DFT results

We ran SG4 on B1 hafnium(IV) carbide (biaxial ε∥ = +2%, (111) plane) and found that its electronic DOS in a window of about ±0.2 eV centered on the Fermi energy is 0.147 states/eV per atom, its elastic strain energy is 16.10 meV atom⁻¹ and its avg. in-plane stress (+ = tension) is 10.33 GPa.

We ran DFT-r2SCAN on RhW (P4/nmm) and found that its electronic DOS in a window of about ±0.2 eV centered on the Fermi energy is 0.846 states/eV per atom.

When HgGeSb2 (R-3m) is calculated with DFT-HSE06, the electronic DOS in a window of about ±0.2 eV centered on the Fermi energy is 0.432 states/eV per atom and the average vF is 10.85 10⁵ m/s.

We ran HSE12s on Co3AsTe4 (I-42m) and found that its electronic DOS in a window of about ±0.2 eV centered on the Fermi energy is 0.470 states/eV per atom, its spin polarization near EF is -91.68 % and its maximum local spin moment is 2.716 μ_B.